Calculated properties

Hg2CaSb [Cmcm, #63] by r²SCAN+rVV10 -> atomic volume 25.4 Å³ per atom